Within one-shot HSE06 on r²SCAN+rVV10 orbitals and geometries, a free-standing (110) film of 8 cation layers cut from monoclinic (P21/c) Hf0.5Zr0.5O2 (Hf and Zr in alternate planes, with 3 H2O taken up on each face per 38 Å² cell) (remark: not checked against measurements) is found to have an energy above the monoclinic bulk (space group P21/c), with H2O referenced to the free molecule at 0 K of -62.2 meV per cation and an energy of the parent bulk crystal relative to the bulk monoclinic (P21/c) phase of 0.1 meV per cation.

Within PBEsol on r²SCAN+rVV10 geometries, a slab model of the antipolar orthorhombic Pbca ZrO2 (010) surface (free-standing, 6 cation layers) (orientation given for a 10.1 × 5.3 × 5.1 Å bulk cell, each surface carrying 5 adsorbed H2O per 51 Å²) (remark: not checked against measurements) is found to have an energy above the monoclinic bulk (space group P21/c), with H2O referenced to the free molecule at 0 K of -40.3 meV per cation and an energy of the parent bulk crystal relative to the bulk monoclinic (P21/c) phase of 41.0 meV per cation.

Within LDA on r²SCAN+rVV10 geometries, an unsupported 8-cation-layer HfO2 (001) slab cleaved from the monoclinic P21/c phase (surface loading of 2 H2O for every 26 Å² of each face) (remark: not checked against measurements) is found to have an energy above the monoclinic bulk (space group P21/c), with H2O referenced to the free molecule at 0 K of -83.2 meV per cation.